formula & case & method & remark & result \\
\hline
bare TiC(100) slab & tetrakis(ethylmethylamido)hafnium adsorbed, simulation cell cross-section 1.21 nm² & transition-state theory on r2SCAN+rVV10 & not checked against measurements; crowded by its periodic images & Arrhenius parameter E$_{a}$ of molecular desorption at 250 °C 2.32 eV; log₁₀ of the Arrhenius prefactor for desorption of the intact molecule, in s⁻¹, at 250 °C 24.5; log10 of the first-order rate constant for molecular desorption in s⁻¹ at 150 °C -3.1; log10 of the first-order rate constant for molecular desorption in s⁻¹ at 250 °C 2.2; log10 of the first-order rate constant for molecular desorption in s⁻¹ at 350 °C 5.8; log10 of the first-order rate constant for molecular desorption in s⁻¹ at 450 °C 8.3 \\
methylated amorphous SiO2 (a model of SiOCH), with 2.8 Si-CH3 and 1.4 OH per nm² & bis(N,N'-diisopropylacetamidinato)manganese adsorbed, 1.45 nm² cell & transition-state theory on r2SCAN+rVV10 & not checked against measurements; one patch of a glass that a learned potential made; the slab may have a lower form & Arrhenius parameter E$_{a}$ of molecular desorption at 250 °C 1.01 eV; log₁₀ of the Arrhenius prefactor for desorption of the intact molecule, in s⁻¹, at 250 °C 20.1; log10 of the first-order rate constant for molecular desorption in s⁻¹ at 150 °C 8.1; log10 of the first-order rate constant for molecular desorption in s⁻¹ at 250 °C 10.4; log10 of the first-order rate constant for molecular desorption in s⁻¹ at 350 °C 11.9; log10 of the first-order rate constant for molecular desorption in s⁻¹ at 450 °C 13.0 \\
amorphous Al$_{2}$O$_{3}$ with 7.2×10¹⁴ OH/cm² & Mo(CO)6 adsorbed on a full inhibitor layer of trimethoxy(phenyl)silane (bound by SiPh(OMe)3 + H* → SiC8H11O2* + CH4O; 1.8 per nm²), less one molecule per cell,, simulation cell cross-section 1.11 nm² & transition-state theory on rev-vdW-DF2//r2SCAN+rVV10 & not checked against measurements; one patch of a glass that a learned potential made; the slab has a lower form; with estimated vibrations & Arrhenius parameter E$_{a}$ of molecular desorption at 250 °C 0.61 eV; log10 of the first-order rate constant for molecular desorption in s⁻¹ at 150 °C 10.1; log10 of the first-order rate constant for molecular desorption in s⁻¹ at 250 °C 11.5; log10 of the first-order rate constant for molecular desorption in s⁻¹ at 350 °C 12.4 \\
W(110)-(2×1)-O (0.5 ML, threefold hollow sites) & bis(ethylcyclopentadienyl)ruthenium adsorbed on a full inhibitor layer of (dimethylamino)trimethylsilane (bound by SiMe3(NMe2) → SiC3H9* + C2H6N*; 1.2 per nm²), less one molecule per cell,, simulation cell cross-section 1.70 nm² & transition-state theory on rev-vdW-DF2//r2SCAN+rVV10 & not checked against measurements; with estimated vibrations & Arrhenius parameter E$_{a}$ of molecular desorption at 250 °C 0.89 eV; log10 of the first-order rate constant for molecular desorption in s⁻¹ at 150 °C 7.6; log10 of the first-order rate constant for molecular desorption in s⁻¹ at 250 °C 9.6; log10 of the first-order rate constant for molecular desorption in s⁻¹ at 350 °C 11.0 \\
amorphous MoO$_{3}$ with 4.1 × 10¹⁴ OH/cm² (model of Mo native oxide) & bis(ethylcyclopentadienyl)ruthenium adsorbed on a full inhibitor layer of pyridine (bound by pyridine → C5H4N* + H*; 2.0 per nm²), simulation cell cross-section 1.46 nm² & transition-state theory on optB88-vdW//r2SCAN+rVV10 & not checked against measurements; a structure isn't fully relaxed; one patch of a glass that a learned potential made; with estimated vibrations & Arrhenius parameter E$_{a}$ of molecular desorption at 250 °C 1.22 eV; log10 of the first-order rate constant for molecular desorption in s⁻¹ at 150 °C 3.6; log10 of the first-order rate constant for molecular desorption in s⁻¹ at 250 °C 6.4; log10 of the first-order rate constant for molecular desorption in s⁻¹ at 350 °C 8.3 \\
amorphous HfO$_{2}$ with 6.7×10¹⁴ OH/cm² & diethylzinc adsorbed on a full inhibitor layer of butanethiol (bound by BuSH + OH* → C4H9S* + H2O; 3.3 per nm²), simulation cell cross-section 1.19 nm² & transition-state theory on r2SCAN+rVV10 & not checked against measurements; one patch of a glass that a learned potential made; with estimated vibrations & Arrhenius parameter E$_{a}$ of molecular desorption at 250 °C 0.67 eV; log₁₀ of the Arrhenius prefactor for desorption of the intact molecule, in s⁻¹, at 250 °C 18.4; log10 of the first-order rate constant for molecular desorption in s⁻¹ at 150 °C 10.4; log10 of the first-order rate constant for molecular desorption in s⁻¹ at 250 °C 12.0; log10 of the first-order rate constant for molecular desorption in s⁻¹ at 350 °C 13.0 \\
β-Si3N4(0001) with 6.0 OH and 6.0 NH per nm², carrying the product of O-H* + Mo(C6H6)2 → O-Mo(C6H6)(C6H6·H)* & H2 adsorbed, simulation cell cross-section 1.50 nm² & transition-state theory on HSE06-D3(BJ)//r2SCAN+rVV10 & not checked against measurements; the slab has a lower form & Arrhenius parameter E$_{a}$ of molecular desorption at 250 °C 0.01 eV; log10 of the first-order rate constant for molecular desorption in s⁻¹ at 150 °C 12.7; log10 of the first-order rate constant for molecular desorption in s⁻¹ at 250 °C 12.7; log10 of the first-order rate constant for molecular desorption in s⁻¹ at 350 °C 12.7; log10 of the first-order rate constant for molecular desorption in s⁻¹ at 450 °C 12.7 \\
bare (0001) face of ruthenium & tricarbonyl(trimethylenemethane)ruthenium adsorbed on a full inhibitor layer of butyl(dimethylamino)dimethylsilane (bound by SiMe2(nBu)(NMe2) → SiC8H20N* + ½ H2; 1.9 per nm²), less one molecule per cell,, simulation cell cross-section 1.57 nm² & transition-state theory on r2SCAN+rVV10 & not checked against measurements; with estimated vibrations & Arrhenius parameter E$_{a}$ of molecular desorption at 250 °C 3.99 eV; log₁₀ of the Arrhenius prefactor for desorption of the intact molecule, in s⁻¹, at 250 °C 18.2; log10 of the first-order rate constant for molecular desorption in s⁻¹ at 150 °C -29.3; log10 of the first-order rate constant for molecular desorption in s⁻¹ at 250 °C -20.2; log10 of the first-order rate constant for molecular desorption in s⁻¹ at 350 °C -14.1 \\